First-principles data

Formula; Symmetry; Case; Functional; Remark; Result
Ti6ZnBi; P-6m2; neutral Ti vacancy (site 2 of 2), 24-atom cell, from the pure elements; rSCAN; doubtful: it includes the strain energy of another functional's geometry; E_f 1.42 eV
Y₄Rh₃Pd; #123; Pt_{Rh} (site 3 of 3), sublattice concentration 1/12; BEEF-vdW; -; substitutional energy -0.63 eV
Sc2HfIr3; P4/mmm; (101) surface, 11.9 Å film; PET-OMAD-S (machine-learned potential); -; γ_surf 2.27 J/m^2
CsRbCaCl4; -; (100) film, about 8 Å thick, with Sr for the outermost Ca; HSE06; -; ionisation energy 6.95 eV
LaAg2Al2; P4/nmm; neutral Ag vacancy (5-fold site), 40-atom cell, from the pure elements; r2SCAN+SOC; -; E_f 1.09 eV
CsAsH(010) surface; #12; film thickness 14.1 Å; PBEsol; -; ionisation energy 2.57 eV
CoAuIn3; P3m1; -; r2SCAN+rVV10; -; computed energy band gap 0.00 eV
Tl₄In₃GaC₆; #6; -; OFR2; -; density of states within about 0.4 eV of the Fermi energy 0.147 states/eV per atom
NbNiAs(001) surface; #62; film thickness 10.8 Å; BLYP; -; work function φ 3.49 eV
NiAl; #164; -; r2SCAN; -; "lattice constant a 2.678 Å; unit cell dimension c 12.31 Å"
Y₂PtAs₂; #186; -; r2SCAN; -; bulk modulus K 101 GPa
InGaSSe(110) surface; #31; film thickness 11.8 Å; PBEsol; doubtful: the cells may differ in a second way, such as a distortion that only some of them made, so their differences needn't come from the stated change; distance between the top and bottom atomic planes of the slab 8.652 Å
Nowotny–Juza LiZnAs(110) surface; -; film thickness 8.3 Å; r2SCAN; -; γ_surf 0.57 J/m^2
AuAg₄In; #12; -; r2SCAN; -; density of states within about 0.2 eV of the Fermi energy 0.291 states/eV per atom
LaYCo₂; #38; -; PET-OMat-S (machine-learned potential); -; bulk modulus K 40 GPa
Zr2Se3Te; Cm; sheet, 2 layers; HSE03; doubtful: this k-mesh is coarse for a metal; EA 5.07 eV